Calculated properties

| Formula | Symmetry | System | Theory | Remark | Result | expt. |
|---|---|---|---|---|---|---|
| Ni$_5$Sn | #12 | no spin | BEEF-vdW | - | density of states within about 0.4 eV of the Fermi energy 1.481 states/eV per atom | - |
| Co$_9$B$_2$Ge$_4$ | #121 | +4.5% uniaxial strain along [001] | DFT-r2SCAN | - | density of states within about 0.4 eV of the Fermi energy 0.614 states/eV per atom; near-E$_F$ spin polarization -35.48 %; highest spin magnetic moment among all atomic sites 0.982 μB; strain energy per atom 14.28 meV/atom; uniaxial stress (+ tensile, − compressive) 8.993 GPa | - |
| Ga$_5$AlN$_2$As$_4$ | #8 | +3% uniaxial strain along [001], other dimensions held | DFT-PBEsol | - | density of states within about 0.4 eV of the Fermi energy 0.053 states/eV per atom; strain energy per atom 7.988 meV/atom; uniaxial stress (+ tensile, − compressive) 4.841 GPa | - |
| MnGa$_2$Al$_6$ | #190 | - | BEEF-vdW | - | density of states within about 0.4 eV of the Fermi energy 0.327 states/eV per atom | - |
| HfZrSe2Te2 | P-3m1 | -0.5% biaxial strain in the (0001) plane | N12 | - | density of states within about 0.4 eV of the Fermi energy 0.264 states/eV per atom | - |
| MoSn$_3$S$_7$Te | #156 | - | TPSS | - | density of states within about 0.4 eV of the Fermi energy 0.397 states/eV per atom | - |
| Ti$_2$Al$_3$Ir$_3$ | #166 | - | DFT-HSE06 | - | density of states within about 0.4 eV of the Fermi energy 0.277 states/eV per atom; G$_{VRH}$ 121.0 GPa; polycrystalline Young's modulus (Hill) 300.6 GPa; C$_{11}$ 385.6 GPa; C$_{12}$ 99.76 GPa; C$_{13}$ 96.10 GPa | - |
| Ta8Co2AlGa | P422 | -3% biaxial strain in the (001) plane | r2SCAN+rVV10+SOC | - | density of states within about 0.4 eV of the Fermi energy 0.718 states/eV per atom | - |
| Ti$_4$S$_6$SeTe | #156 | - | LAK | - | density of states within about 0.4 eV of the Fermi energy 0.323 states/eV per atom | - |
| TiCuPd | #191 | - | DFT-PBEsol | - | density of states within about 0.4 eV of the Fermi energy 1.031 states/eV per atom | - |
| ZrPtNi$_3$Pd | #160 | - | DFT-HSE06 | - | density of states within about 0.4 eV of the Fermi energy 0.535 states/eV per atom | - |
| NbCu$_3$Al$_2$ | #194 | - | DFT-r2SCAN | - | density of states within about 0.4 eV of the Fermi energy 0.361 states/eV per atom | - |
| Ti2P | Pnma | - | r2SCAN+rVV10 | - | density of states within about 0.4 eV of the Fermi energy 0.744 states/eV per atom | - |
| Hf2V6SiGe3 | C2 | - | MGGAC | - | density of states within about 0.4 eV of the Fermi energy 0.790 states/eV per atom | - |
| Fe$_7$Au$_9$ | #139 | - | DFT-r2SCAN | not the ground state | density of states within about 0.4 eV of the Fermi energy 0.714 states/eV per atom; near-E$_F$ spin polarization -8.48 %; highest spin magnetic moment among all atomic sites 3.360 μB | - |
| VSn2PtS8 | P-3m1 | on the lattice of VSn2PtSe8 | rev-vdW-DF2 | - | density of states within about 0.4 eV of the Fermi energy 0.349 states/eV per atom; near-E$_F$ spin polarization 66.47 %; highest spin magnetic moment among all atomic sites 1.380 μB | - |
| Nb$_{15}$V | #65 | - | SOGGA | - | density of states within about 0.4 eV of the Fermi energy 1.440 states/eV per atom | - |
| uranium diantimonide (USb$_2$) | #129 | +1% uniaxial strain along [100] | DFT-r2SCAN | doubtful: the cells may be in different spin or electronic states, so their differences needn't come from the stated change | density of states within about 0.4 eV of the Fermi energy 0.843 states/eV per atom; highest spin magnetic moment among all atomic sites 2.161 μB | unstrained USb2 (ZrSiS type, P4/nmm): ordered moment = 1.9 μB (for U) |
| Mg$_4$Pd$_6$SnPb | #12 | - | SOGGA11 | - | density of states within about 0.4 eV of the Fermi energy 0.369 states/eV per atom | - |
| Y4SiPTeSe | Imma | C2/m order with 50% unlike pairs | DFT (LDA) | - | density of states within about 0.4 eV of the Fermi energy 0.292 states/eV per atom | - |
| Mg2ScPd9 | R-3m | at 16 GPa | SOGGA11 | - | density of states within about 0.4 eV of the Fermi energy 0.591 states/eV per atom | - |
| Ni$_2$HgGa | #131 | on the lattice of Ir2HgGa | DFT-PBEsol | - | density of states within about 0.4 eV of the Fermi energy 0.673 states/eV per atom | - |
| Ba$_6$Bi$_3$N$_2$ | #139 | - | vdW-DF2 | - | density of states within about 0.4 eV of the Fermi energy 1.244 states/eV per atom | - |
| Y$_3$Co$_7$Pt$_2$ | #166 | - | DFT-PBEsol | - | density of states within about 0.4 eV of the Fermi energy 1.209 states/eV per atom; near-E$_F$ spin polarization -53.98 %; highest spin magnetic moment among all atomic sites 1.336 μB | - |